When ordered NbW₀.₂Mo₀.₈ (P4/mmm) is calculated with PET-OMAD-S (machine-learned potential), the min. optical phonon freq. at Γ (imag. as negative) is 43.34 cm⁻¹.